First-principles data

r2SCAN shifted to the HSE06 gap run on Cu2CoSiS4 in I-42m finished: refractive index at long wavelengths = 2.66, electronic permittivity = 7.06, refractive index at 589 nm = 3.02, birefringence at long wavelengths = 0.080, birefringence at 589 nm = 0.114, onset of direct absorption at 1 per μm = 2.29 eV
r2SCAN run on PtCrHfO6 in #102 finished: magnetisation = 0.24 T